Relaxed structures from a DFT study of the reaction O-H* + BCl3 → O-BCl2* + HCl (first ligand exchange) on hydroxylated monoclinic HfO2(-111), with 2.3 terminal OH, 2.3 bridging OH and 2.3 H2O per nm²

They can include metastable forms, forms that only their symmetry keeps from distorting, and reference structures, such as a clean host or a free molecule. Many lattices were held, and may come from another functional. Learned potentials proposed many of the starting structures, and made any amorphous part.

A slab (1 B, 3 Cl, 24 H, 36 Hf and 84 O atoms), relaxed in r2SCAN+rVV10 with the first 54 atoms held:
148
Lattice="11.8704 0 0 -4.9449 11.0328 0 0 0 27.5" pbc="T T F"
H 5.781 0.335 6.001
H 0.175 4.016 6.001
H 6.436 7.677 6
H 2.74 1.61 6.149
H 3.403 8.965 6.148
O 3.085 2.509 6.249
H 2.27 3.106 6.204
H 9.008 5.277 6.155
H 8.532 6.772 6.205
O 3.746 9.864 6.249
H 2.931 10.46 6.204
O -2.521 6.178 6.25
O 6.57 0.337 6.549
O 7.226 7.679 6.548
O 0.965 4.016 6.55
H 7.351 2.435 6.778
H 1.745 6.111 6.779
H -3.86 9.795 6.774
O 7.866 3.129 7.224
O 2.26 6.805 7.224
O -3.345 10.486 7.223
O 10.631 0.476 7.784
O 5.025 4.154 7.785
O -0.58 7.831 7.784
O 4.208 0.469 7.934
O -1.397 4.146 7.936
O 4.867 7.824 7.935
Hf 9.511 2.274 8.338
Hf 3.906 5.952 8.338
Hf -1.699 9.63 8.337
Hf 3.778 2.548 8.42
Hf -1.828 6.225 8.42
Hf 4.438 9.903 8.42
O 8.237 0.675 8.486
O 2.632 4.353 8.487
O -2.974 8.031 8.483
Hf 6.253 0.118 8.597
O 1.75 1.951 8.561
Hf 0.649 3.796 8.598
O 8.016 5.628 8.565
Hf 6.913 7.473 8.598
O 2.41 9.307 8.561
Hf 0.501 0.396 8.899
Hf 6.766 4.074 8.9
Hf 1.161 7.751 8.899
O 5.815 2.093 9.198
O 0.21 5.771 9.199
O 6.476 9.449 9.198
O -0.583 2.231 9.48
O 5.682 5.909 9.48
O 0.077 9.586 9.479
O 8.479 3.11 9.806
O 2.873 6.789 9.806
O -2.731 10.466 9.805
O 3.744 2.853 10.459
O -1.863 6.541 10.455
O 4.404 10.207 10.452
O 6.62 0.181 10.841
O 1.014 3.844 10.833
O 7.28 7.515 10.835
O 0.203 0.291 11.022
O 6.474 3.969 11.022
O 0.86 7.652 11.024
Hf 5.458 1.997 11.345
Hf -0.14 5.68 11.355
Hf 6.13 9.346 11.352
O 4.2 0.416 11.581
Hf -0.269 2.298 11.605
O -1.404 4.09 11.552
Hf 5.997 5.977 11.621
O 4.867 7.768 11.593
Hf 0.392 9.66 11.641
O 9.643 1.691 11.834
Hf 8.519 3.507 11.799
O 4.041 5.363 11.814
Hf 2.9 7.168 11.807
O -1.553 9.033 11.847
Hf -2.697 10.836 11.815
Hf 8.399 0.091 12.026
Hf 2.779 3.792 12.038
Hf -2.817 7.446 12.044
O 1.764 1.812 12.372
O 8.024 5.492 12.395
O 2.428 9.17 12.375
O 7.233 1.953 12.595
O 1.629 5.621 12.557
O -3.972 9.285 12.562
O 4.527 2.924 12.938
O -1.129 6.527 12.947
O 5.161 10.258 12.923
O -0.239 2.723 13.614
O 6.02 6.322 13.642
O 0.432 10.082 13.65
O 8.842 3.579 13.922
O 3.254 7.232 13.933
O -2.361 10.91 13.945
O 8.05 0.004 14.174
O 2.422 3.709 14.167
O -3.173 7.36 14.198
Hf 1.472 1.712 14.477
Hf 7.751 5.398 14.535
Hf 2.14 9.057 14.501
O 0.856 7.501 14.638
O 0.215 0.143 14.735
Hf 7.613 1.987 14.711
Hf 2.013 5.689 14.797
Hf -3.606 9.342 14.786
Hf 4.48 3.24 14.943
O 6.273 8.773 14.922
O 5.664 1.425 15.014
O 6.532 3.812 14.96
Hf -1.121 6.927 14.982
Hf 5.131 10.579 14.956
Hf -1.261 3.53 15.108
O 0.056 5.102 15.07
Hf 4.993 7.187 15.121
Hf -0.609 10.888 15.178
O 4.068 5.258 15.436
O -1.573 8.989 15.447
O 3.217 1.682 15.527
O 9.585 1.661 15.468
O -2.376 5.305 15.636
O 3.889 8.996 15.62
O 0.326 2.522 16.173
O 6.663 6.351 16.203
O 1.054 9.865 16.16
H 7.177 7.038 16.659
O 1.948 6.224 16.788
O -3.916 9.24 16.839
H 1.531 10.353 16.841
H 0.895 2.917 16.853
O 7.394 1.743 16.957
H 11.163 0.602 17.119
H 0.543 6.707 17.13
O -0.402 7.113 17.094
O 5.853 10.734 17.092
O 4.942 3.095 17.228
H -0.254 8.066 17.193
H 6.669 10.128 17.161
H 6.575 2.139 17.319
H 2.488 5.747 17.426
H -3.141 9.296 17.408
H 5.208 3.991 17.491
H 8.128 1.873 17.568
Cl 4.247 0.537 18
B 4.254 2.438 18.336
Cl 2.513 3.07 18.526
Cl 5.211 2.709 19.879

A slab (1 B, 3 Cl, 24 H, 36 Hf and 84 O atoms), relaxed in r2SCAN+rVV10 with the first 54 atoms held:
148
Lattice="11.8704 0 0 -4.9449 11.0328 0 0 0 27.5" pbc="T T F"
H 5.781 0.335 6.001
H 0.175 4.016 6.001
H 6.436 7.677 6
H 2.74 1.61 6.149
H 3.403 8.965 6.148
O 3.085 2.509 6.249
H 2.27 3.106 6.204
H 9.008 5.277 6.155
H 8.532 6.772 6.205
O 3.746 9.864 6.249
H 2.931 10.46 6.204
O -2.521 6.178 6.25
O 6.57 0.337 6.549
O 7.226 7.679 6.548
O 0.965 4.016 6.55
H 7.351 2.435 6.778
H 1.745 6.111 6.779
H -3.86 9.795 6.774
O 7.866 3.129 7.224
O 2.26 6.805 7.224
O -3.345 10.486 7.223
O 10.631 0.476 7.784
O 5.025 4.154 7.785
O -0.58 7.831 7.784
O 4.208 0.469 7.934
O -1.397 4.146 7.936
O 4.867 7.824 7.935
Hf 9.511 2.274 8.338
Hf 3.906 5.952 8.338
Hf -1.699 9.63 8.337
Hf 3.778 2.548 8.42
Hf -1.828 6.225 8.42
Hf 4.438 9.903 8.42
O 8.237 0.675 8.486
O 2.632 4.353 8.487
O -2.974 8.031 8.483
Hf 6.253 0.118 8.597
O 1.75 1.951 8.561
Hf 0.649 3.796 8.598
O 8.016 5.628 8.565
Hf 6.913 7.473 8.598
O 2.41 9.307 8.561
Hf 0.501 0.396 8.899
Hf 6.766 4.074 8.9
Hf 1.161 7.751 8.899
O 5.815 2.093 9.198
O 0.21 5.771 9.199
O 6.476 9.449 9.198
O -0.583 2.231 9.48
O 5.682 5.909 9.48
O 0.077 9.586 9.479
O 8.479 3.11 9.806
O 2.873 6.789 9.806
O -2.731 10.466 9.805
O 4.416 10.23 10.448
O 3.74 2.859 10.456
O -1.856 6.552 10.454
O 6.62 0.18 10.838
O 1.013 3.843 10.828
O 7.29 7.534 10.837
O 0.202 0.293 11.02
O 6.471 3.972 11.023
O 0.859 7.645 11.026
Hf 5.459 1.998 11.343
Hf -0.139 5.676 11.351
Hf 6.132 9.352 11.352
O -1.411 4.09 11.546
O 4.861 7.767 11.532
O 4.206 0.413 11.572
Hf -0.274 2.299 11.601
Hf 6.002 5.989 11.612
Hf 0.396 9.657 11.64
Hf 8.511 3.509 11.805
O 4.057 5.357 11.843
Hf 2.91 7.165 11.804
Hf -2.69 10.855 11.816
O 9.645 1.689 11.858
O -1.549 9.047 11.87
Hf 8.394 0.092 12.023
Hf 2.78 3.78 12.04
Hf -2.814 7.456 12.046
O 2.432 9.171 12.347
O 1.752 1.822 12.375
O 8.027 5.501 12.379
O 7.218 1.953 12.591
O 1.641 5.602 12.56
O -3.952 9.315 12.571
O 4.498 2.89 12.934
O -1.129 6.519 12.938
O 5.12 10.193 12.928
O -0.227 2.763 13.606
O 6.071 6.456 13.609
O 0.45 10.061 13.66
O 8.809 3.587 13.927
O 3.284 7.256 13.916
O -2.299 11.023 13.994
O 8.024 0.013 14.17
O 2.446 3.669 14.21
O -3.163 7.384 14.191
O 0.171 0.175 14.534
Hf 1.411 1.732 14.489
Hf 7.761 5.449 14.526
Hf 2.185 9.043 14.476
O 0.88 7.488 14.61
Hf 7.567 1.994 14.722
O 6.488 3.844 14.837
Hf 2.026 5.699 14.784
Hf -3.582 9.395 14.782
Hf 4.521 3.335 14.932
O 5.578 1.444 15.041
Hf -1.1 6.917 14.967
Hf 5.134 10.608 14.95
Hf -1.288 3.554 15.09
O 0.073 5.093 15.063
Hf 5.04 7.225 15.124
O 6.347 8.825 15.055
Hf -0.57 10.802 15.213
O 9.568 1.653 15.404
O 4.092 5.313 15.352
O -1.545 8.945 15.404
O -2.366 5.315 15.61
O 3.92 9.009 15.609
O 3.046 1.66 15.877
O 0.229 2.501 16.148
O 6.655 6.307 16.146
O 1.126 9.815 16.134
O -3.638 10.046 16.724
O 1.991 6.22 16.772
O 7.528 2.122 16.944
H 0.735 2.761 16.942
H 6.581 5.717 16.938
H 1.549 10.207 16.904
H 11.037 0.837 17.028
O 5.888 10.918 17.03
O 4.383 3.028 17.088
H 0.565 6.693 17.126
O -0.386 7.069 17.083
H 6.821 10.494 17.092
B 3.432 1.991 17.215
H 8.401 1.945 17.316
H -0.288 8.015 17.261
H 2.598 5.827 17.406
H -2.969 9.841 17.383
H 7.105 2.858 17.51
H 4.95 3.45 17.81
Cl 4.256 0.29 17.873
Cl 2.119 2.394 18.468
Cl 6.476 4.338 18.532

A slab (1 B, 3 Cl, 24 H, 36 Hf and 84 O atoms), relaxed in r2SCAN+rVV10 with the first 54 atoms held:
148
Lattice="11.8704 0 0 -4.9449 11.0328 0 0 0 27.5" pbc="T T F"
H 5.781 0.335 6.001
H 0.175 4.016 6.001
H 6.436 7.677 6
H 2.74 1.61 6.149
H 3.403 8.965 6.148
O 3.085 2.509 6.249
H 2.27 3.106 6.204
H 9.008 5.277 6.155
H 8.532 6.772 6.205
O 3.746 9.864 6.249
H 2.931 10.46 6.204
O -2.521 6.178 6.25
O 6.57 0.337 6.549
O 7.226 7.679 6.548
O 0.965 4.016 6.55
H 7.351 2.435 6.778
H 1.745 6.111 6.779
H -3.86 9.795 6.774
O 7.866 3.129 7.224
O 2.26 6.805 7.224
O -3.345 10.486 7.223
O 10.631 0.476 7.784
O 5.025 4.154 7.785
O -0.58 7.831 7.784
O 4.208 0.469 7.934
O -1.397 4.146 7.936
O 4.867 7.824 7.935
Hf 9.511 2.274 8.338
Hf 3.906 5.952 8.338
Hf -1.699 9.63 8.337
Hf 3.778 2.548 8.42
Hf -1.828 6.225 8.42
Hf 4.438 9.903 8.42
O 8.237 0.675 8.486
O 2.632 4.353 8.487
O -2.974 8.031 8.483
Hf 6.253 0.118 8.597
O 1.75 1.951 8.561
Hf 0.649 3.796 8.598
O 8.016 5.628 8.565
Hf 6.913 7.473 8.598
O 2.41 9.307 8.561
Hf 0.501 0.396 8.899
Hf 6.766 4.074 8.9
Hf 1.161 7.751 8.899
O 5.815 2.093 9.198
O 0.21 5.771 9.199
O 6.476 9.449 9.198
O -0.583 2.231 9.48
O 5.682 5.909 9.48
O 0.077 9.586 9.479
O 8.479 3.11 9.806
O 2.873 6.789 9.806
O -2.731 10.466 9.805
O 3.74 2.859 10.453
O -1.864 6.524 10.459
O 4.402 10.197 10.456
O 6.616 0.158 10.836
O 1.012 3.85 10.834
O 7.281 7.529 10.844
O 0.205 0.286 11.023
O 6.469 3.976 11.023
O 0.863 7.647 11.02
Hf 6.123 9.345 11.342
Hf 5.459 2.004 11.357
Hf -0.138 5.673 11.358
O 4.204 0.416 11.586
Hf -0.266 2.297 11.607
O -1.403 4.091 11.591
Hf 5.998 5.983 11.646
O 4.866 7.767 11.589
Hf 0.389 9.646 11.616
O 9.648 1.672 11.818
Hf 8.507 3.484 11.806
O 4.049 5.371 11.837
Hf 2.908 7.167 11.82
O -1.579 9.044 11.809
Hf -2.695 10.857 11.798
Hf 8.381 0.096 12.027
Hf 2.788 3.786 12.037
Hf -2.809 7.444 12.039
O 1.77 1.82 12.372
O 8.027 5.482 12.387
O 2.42 9.159 12.396
O 7.232 1.939 12.557
O 1.635 5.625 12.57
O -3.984 9.296 12.597
O 4.506 2.929 12.926
O -1.091 6.603 12.939
O 5.164 10.227 12.939
O -0.247 2.661 13.608
O 0.388 9.984 13.627
O 6.039 6.391 13.678
O 8.833 3.538 13.93
O -2.382 10.92 13.912
O 3.244 7.233 13.972
O 8.036 0.013 14.15
O 2.432 3.683 14.177
O -3.178 7.348 14.178
Hf 1.479 1.721 14.501
Hf 7.758 5.369 14.513
Hf 2.123 9.069 14.526
Hf -3.602 9.349 14.707
O 0.194 0.167 14.76
Hf 7.578 1.966 14.779
O 6.5 3.8 14.845
Hf 1.997 5.652 14.802
O 5.598 1.403 14.858
O 0.012 5.086 14.872
O 0.894 7.492 14.895
Hf 5.135 10.615 14.927
Hf 4.467 3.231 14.972
Hf -1.128 6.911 14.984
Hf -1.262 3.509 15.084
Hf -0.627 10.861 15.107
Hf 4.989 7.194 15.204
O 6.351 8.803 15.154
O -1.623 8.958 15.422
O 9.628 1.618 15.481
O 4.041 5.296 15.47
O 3.217 1.623 15.587
O 9.496 5.285 15.627
O 3.889 9.035 15.581
O 0.397 2.667 16.169
O 6.754 6.241 16.178
O 1.057 10.054 16.161
H 0.922 3.366 16.602
H 1.565 10.766 16.596
O 7.227 1.615 16.819
O 1.669 5.36 16.842
O -3.471 10.218 16.811
H 5.852 2.417 17.135
O 5.027 3.004 17.12
O -0.494 6.766 17.145
H -4.34 10.574 17.075
H 0.357 6.216 17.195
O 5.627 10.562 17.233
H 7.962 1.797 17.413
H 2.456 5.415 17.396
H -3.268 9.491 17.431
H 5.338 3.822 17.55
B 6.857 6.42 17.519
H 5.356 9.687 17.584
H 10.112 0.219 17.728
H -1.161 6.366 17.717
Cl 5.126 7.443 17.947
Cl 8.301 7.476 18.133
Cl 6.849 4.931 18.622

A slab (1 B, 3 Cl, 24 H, 36 Hf and 84 O atoms), relaxed in r2SCAN+rVV10 with the first 54 atoms held:
148
Lattice="11.8704 0 0 -4.9449 11.0328 0 0 0 27.5" pbc="T T F"
H 5.781 0.335 6.001
H 0.175 4.016 6.001
H 6.436 7.677 6
H 2.74 1.61 6.149
H 3.403 8.965 6.148
O 3.085 2.509 6.249
H 2.27 3.106 6.204
H 9.008 5.277 6.155
H 8.532 6.772 6.205
O 3.746 9.864 6.249
H 2.931 10.46 6.204
O -2.521 6.178 6.25
O 6.57 0.337 6.549
O 7.226 7.679 6.548
O 0.965 4.016 6.55
H 7.351 2.435 6.778
H 1.745 6.111 6.779
H -3.86 9.795 6.774
O 7.866 3.129 7.224
O 2.26 6.805 7.224
O -3.345 10.486 7.223
O 10.631 0.476 7.784
O 5.025 4.154 7.785
O -0.58 7.831 7.784
O 4.208 0.469 7.934
O -1.397 4.146 7.936
O 4.867 7.824 7.935
Hf 9.511 2.274 8.338
Hf 3.906 5.952 8.338
Hf -1.699 9.63 8.337
Hf 3.778 2.548 8.42
Hf -1.828 6.225 8.42
Hf 4.438 9.903 8.42
O 8.237 0.675 8.486
O 2.632 4.353 8.487
O -2.974 8.031 8.483
Hf 6.253 0.118 8.597
O 1.75 1.951 8.561
Hf 0.649 3.796 8.598
O 8.016 5.628 8.565
Hf 6.913 7.473 8.598
O 2.41 9.307 8.561
Hf 0.501 0.396 8.899
Hf 6.766 4.074 8.9
Hf 1.161 7.751 8.899
O 5.815 2.093 9.198
O 0.21 5.771 9.199
O 6.476 9.449 9.198
O -0.583 2.231 9.48
O 5.682 5.909 9.48
O 0.077 9.586 9.479
O 8.479 3.11 9.806
O 2.873 6.789 9.806
O -2.731 10.466 9.805
O 3.743 2.854 10.456
O -1.867 6.526 10.46
O 4.401 10.199 10.457
O 6.617 0.161 10.836
O 1.013 3.847 10.83
O 7.28 7.534 10.847
O 0.206 0.284 11.024
O 6.47 3.974 11.024
O 0.859 7.644 11.019
Hf 6.12 9.347 11.345
Hf 5.468 1.999 11.352
Hf -0.143 5.673 11.358
O 4.205 0.417 11.59
Hf -0.265 2.296 11.604
O -1.405 4.092 11.589
Hf 5.998 5.984 11.645
O 4.865 7.765 11.592
Hf 0.388 9.645 11.613
O 9.649 1.676 11.824
Hf 8.505 3.487 11.808
O 4.049 5.363 11.83
Hf 2.907 7.162 11.816
O -1.58 9.044 11.812
Hf -2.694 10.853 11.802
Hf 8.384 0.098 12.036
Hf 2.786 3.782 12.032
Hf -2.814 7.445 12.046
O 1.779 1.814 12.371
O 8.022 5.489 12.388
O 2.415 9.156 12.385
O 7.231 1.939 12.568
O 1.632 5.617 12.565
O -3.986 9.301 12.612
O 4.523 2.93 12.932
O -1.096 6.603 12.941
O 5.162 10.226 12.937
O -0.211 2.691 13.592
O 0.379 9.983 13.625
O 6.036 6.373 13.68
O 8.804 3.571 13.929
O -2.382 10.93 13.928
O 3.236 7.218 13.954
O 2.442 3.674 14.172
O -3.182 7.352 14.188
O 3.075 11.023 14.154
Hf 1.48 1.728 14.505
Hf 7.754 5.371 14.528
Hf 2.124 9.055 14.512
Hf -3.608 9.354 14.729
O 0.2 0.171 14.812
Hf 7.602 1.954 14.805
Hf 1.999 5.648 14.788
O 5.606 1.401 14.905
O 0.017 5.094 14.868
O 0.89 7.489 14.894
Hf 5.129 10.609 14.937
Hf 4.486 3.222 14.954
O 6.511 3.78 14.975
Hf -1.128 6.913 14.986
Hf -1.265 3.516 15.06
Hf -0.618 10.851 15.113
Hf 4.983 7.187 15.206
O 6.343 8.809 15.175
O 9.688 1.627 15.293
O 4.043 5.288 15.444
O -1.635 8.967 15.445
O 3.216 1.634 15.629
O -2.37 5.295 15.626
O 3.878 8.992 15.566
O 0.395 2.688 16.16
O 6.751 6.256 16.177
O 1.07 10.038 16.157
H 1.637 10.747 16.527
H 0.904 3.408 16.579
O 7.593 1.405 16.811
O 1.684 5.359 16.838
O -3.566 10.149 16.892
O -0.499 6.761 17.15
H -4.376 10.643 17.096
O 4.832 3.03 17.211
H 0.355 6.218 17.192
O 4.967 10.861 17.232
H 9.187 0.501 17.301
H 6.827 1.689 17.323
H 2.478 5.473 17.374
B 6.786 6.389 17.528
H -3.526 9.389 17.512
H 4.613 10.032 17.587
H 4.042 2.793 17.71
H 5.331 3.734 17.69
H -1.163 6.339 17.708
Cl 5.071 7.332 17.95
Cl 8.22 7.419 18.227
Cl 6.814 4.818 18.556

A slab (1 B, 3 Cl, 24 H, 36 Hf and 84 O atoms), relaxed in r2SCAN+rVV10 with the first 54 atoms held:
148
Lattice="11.8704 0 0 -4.9449 11.0328 0 0 0 27.5" pbc="T T F"
H 5.781 0.335 6.001
H 0.175 4.016 6.001
H 6.436 7.677 6
H 2.74 1.61 6.149
H 3.403 8.965 6.148
O 3.085 2.509 6.249
H 2.27 3.106 6.204
H 9.008 5.277 6.155
H 8.532 6.772 6.205
O 3.746 9.864 6.249
H 2.931 10.46 6.204
O -2.521 6.178 6.25
O 6.57 0.337 6.549
O 7.226 7.679 6.548
O 0.965 4.016 6.55
H 7.351 2.435 6.778
H 1.745 6.111 6.779
H -3.86 9.795 6.774
O 7.866 3.129 7.224
O 2.26 6.805 7.224
O -3.345 10.486 7.223
O 10.631 0.476 7.784
O 5.025 4.154 7.785
O -0.58 7.831 7.784
O 4.208 0.469 7.934
O -1.397 4.146 7.936
O 4.867 7.824 7.935
Hf 9.511 2.274 8.338
Hf 3.906 5.952 8.338
Hf -1.699 9.63 8.337
Hf 3.778 2.548 8.42
Hf -1.828 6.225 8.42
Hf 4.438 9.903 8.42
O 8.237 0.675 8.486
O 2.632 4.353 8.487
O -2.974 8.031 8.483
Hf 6.253 0.118 8.597
O 1.75 1.951 8.561
Hf 0.649 3.796 8.598
O 8.016 5.628 8.565
Hf 6.913 7.473 8.598
O 2.41 9.307 8.561
Hf 0.501 0.396 8.899
Hf 6.766 4.074 8.9
Hf 1.161 7.751 8.899
O 5.815 2.093 9.198
O 0.21 5.771 9.199
O 6.476 9.449 9.198
O -0.583 2.231 9.48
O 5.682 5.909 9.48
O 0.077 9.586 9.479
O 8.479 3.11 9.806
O 2.873 6.789 9.806
O -2.731 10.466 9.805
O 3.738 2.855 10.453
O -1.864 6.521 10.459
O 4.402 10.198 10.457
O 6.616 0.158 10.835
O 1.01 3.849 10.833
O 7.281 7.53 10.845
O 0.205 0.286 11.022
O 6.468 3.975 11.023
O 0.864 7.646 11.02
Hf 6.121 9.346 11.344
Hf 5.461 2.002 11.355
Hf -0.139 5.672 11.358
O 4.206 0.415 11.592
Hf -0.267 2.296 11.609
O -1.402 4.09 11.599
Hf 5.998 5.983 11.647
O 4.866 7.767 11.589
Hf 0.39 9.644 11.613
O 9.647 1.671 11.816
Hf 8.507 3.481 11.806
O 4.049 5.369 11.834
Hf 2.91 7.166 11.82
O -1.579 9.044 11.807
Hf -2.695 10.857 11.798
Hf 8.38 0.097 12.03
Hf 2.786 3.784 12.034
Hf -2.809 7.445 12.039
O 1.767 1.819 12.374
O 8.029 5.48 12.385
O 2.423 9.16 12.393
O 7.23 1.938 12.557
O 1.636 5.622 12.569
O -3.983 9.3 12.598
O 4.506 2.928 12.925
O -1.088 6.606 12.938
O 5.164 10.232 12.941
O -0.253 2.648 13.613
O 0.388 9.966 13.625
O 6.038 6.385 13.676
O 8.82 3.531 13.934
O -2.383 10.928 13.916
O 3.243 7.238 13.969
O 8.032 0.011 14.156
O 2.429 3.672 14.174
O -3.178 7.347 14.175
Hf 1.476 1.722 14.508
Hf 7.755 5.368 14.512
Hf 2.128 9.061 14.523
Hf -3.604 9.348 14.71
O 0.195 0.168 14.777
O 5.593 1.391 14.838
Hf 7.572 1.964 14.79
Hf 1.998 5.649 14.795
O 6.49 3.797 14.875
O 0.011 5.079 14.864
O 0.897 7.487 14.901
Hf 5.133 10.613 14.933
Hf 4.474 3.243 14.961
Hf -1.127 6.906 14.983
Hf -1.267 3.506 15.085
O 6.348 8.804 15.144
Hf -0.625 10.851 15.093
Hf 4.993 7.191 15.215
O 4.038 5.292 15.434
O -1.622 8.955 15.418
O 9.622 1.614 15.486
O 3.21 1.621 15.627
O 9.497 5.284 15.619
O 3.888 9.032 15.584
O 0.397 2.677 16.172
O 6.771 6.255 16.157
O 1.053 10.051 16.163
H 0.915 3.395 16.585
H 1.564 10.757 16.602
O 7.215 1.683 16.838
O 1.679 5.329 16.833
O -3.487 10.18 16.828
O 4.95 2.943 17.14
O -0.49 6.757 17.143
H -4.36 10.538 17.08
H 5.865 2.507 17.182
H 0.355 6.202 17.198
O 5.612 10.526 17.243
H 7.952 1.892 17.42
H 4.315 2.272 17.423
H 2.474 5.384 17.377
H -3.318 9.425 17.429
B 6.884 6.349 17.508
H 5.35 9.638 17.571
H -1.159 6.377 17.726
H 10.083 0.161 17.755
Cl 5.103 7.392 17.935
Cl 8.295 7.46 18.151
Cl 6.906 4.856 18.533

A slab (1 B, 3 Cl, 24 H, 36 Hf and 84 O atoms), relaxed in r2SCAN+rVV10 with the first 54 atoms held:
148
Lattice="11.8704 0 0 -4.9449 11.0328 0 0 0 27.5" pbc="T T F"
H 5.781 0.335 6.001
H 0.175 4.016 6.002
H 6.436 7.677 6
H 2.74 1.61 6.149
H 3.403 8.965 6.148
O 3.085 2.509 6.249
H 2.27 3.106 6.204
H 9.008 5.277 6.155
H 8.532 6.772 6.204
O 3.746 9.864 6.249
H 2.93 10.46 6.204
O -2.521 6.178 6.25
O 6.57 0.337 6.549
O 7.226 7.679 6.548
O 0.964 4.016 6.55
H 7.351 2.435 6.778
H 1.745 6.111 6.779
H -3.86 9.795 6.774
O 7.866 3.129 7.224
O 2.26 6.805 7.224
O -3.345 10.486 7.223
O 10.631 0.476 7.784
O 5.026 4.154 7.785
O -0.58 7.831 7.784
O 4.208 0.469 7.934
O -1.398 4.146 7.936
O 4.867 7.824 7.936
Hf 9.511 2.274 8.338
Hf 3.906 5.952 8.338
Hf -1.699 9.63 8.337
Hf 3.778 2.548 8.42
Hf -1.828 6.225 8.42
Hf 4.438 9.903 8.42
O 8.237 0.675 8.486
O 2.632 4.353 8.487
O -2.974 8.031 8.483
Hf 6.253 0.118 8.598
O 1.75 1.951 8.561
Hf 0.649 3.796 8.598
O 8.016 5.628 8.565
Hf 6.913 7.473 8.598
O 2.41 9.307 8.561
Hf 0.501 0.396 8.9
Hf 6.766 4.074 8.9
Hf 1.161 7.751 8.899
O 5.815 2.093 9.198
O 0.21 5.771 9.199
O 6.476 9.449 9.198
O -0.583 2.231 9.48
O 5.682 5.909 9.48
O 0.077 9.586 9.479
O 8.479 3.11 9.806
O 2.873 6.789 9.806
O -2.731 10.466 9.805
O 3.744 2.854 10.459
O -1.863 6.541 10.455
O 4.403 10.207 10.452
O 6.619 0.181 10.842
O 1.014 3.844 10.833
O 7.28 7.515 10.835
O 0.203 0.291 11.022
O 6.474 3.969 11.022
O 0.86 7.652 11.024
Hf 5.458 1.998 11.345
Hf -0.14 5.68 11.354
Hf 6.13 9.346 11.353
O 4.2 0.417 11.581
Hf -0.269 2.298 11.605
O -1.404 4.09 11.552
Hf 5.997 5.977 11.621
O 4.867 7.768 11.593
Hf 0.392 9.66 11.641
O 9.643 1.691 11.834
Hf 8.519 3.506 11.799
O 4.041 5.364 11.814
Hf 2.9 7.168 11.807
O -1.554 9.033 11.848
Hf -2.698 10.836 11.815
Hf 8.399 0.091 12.027
Hf 2.778 3.793 12.038
Hf -2.817 7.445 12.044
O 1.764 1.812 12.372
O 8.024 5.492 12.395
O 2.427 9.171 12.375
O 7.233 1.953 12.596
O 1.629 5.621 12.556
O -3.972 9.284 12.562
O 4.526 2.924 12.938
O -1.13 6.527 12.947
O 5.16 10.257 12.924
O -0.239 2.723 13.614
O 6.019 6.321 13.643
O 0.432 10.084 13.65
O 8.842 3.579 13.923
O 3.255 7.232 13.933
O -2.361 10.91 13.944
O 8.05 0.004 14.175
O 2.42 3.709 14.166
O -3.173 7.36 14.198
Hf 1.471 1.712 14.477
Hf 7.751 5.398 14.535
Hf 2.14 9.057 14.502
O 0.856 7.501 14.635
O 0.215 0.143 14.735
Hf 7.613 1.987 14.713
Hf 2.013 5.688 14.796
Hf -3.607 9.342 14.785
Hf 4.48 3.24 14.944
O 6.272 8.773 14.922
O 5.664 1.425 15.015
O 6.531 3.812 14.96
Hf -1.121 6.927 14.981
Hf 5.131 10.578 14.957
Hf -1.261 3.53 15.109
O 0.056 5.102 15.071
Hf 4.993 7.187 15.121
Hf -0.61 10.888 15.178
O 4.068 5.257 15.437
O -1.574 8.989 15.447
O 3.216 1.682 15.526
O 9.585 1.661 15.469
O -2.375 5.306 15.636
O 3.889 8.996 15.621
O 0.327 2.522 16.173
O 6.664 6.352 16.203
O 1.052 9.864 16.161
H 7.177 7.042 16.656
O 1.947 6.226 16.787
O -3.916 9.235 16.838
H 1.529 10.349 16.844
H 0.897 2.915 16.852
O 7.392 1.745 16.958
H 11.162 0.598 17.124
H 0.544 6.711 17.128
O -0.401 7.116 17.091
O 5.855 10.729 17.093
O 4.942 3.093 17.231
H -0.253 8.07 17.186
H 6.671 10.125 17.16
H 6.569 2.143 17.312
H 2.488 5.751 17.426
H -3.141 9.293 17.406
H 5.208 3.989 17.494
H 8.122 1.886 17.571
Cl 4.237 0.537 18.003
B 4.248 2.438 18.337
Cl 2.509 3.079 18.52
Cl 5.2 2.708 19.883
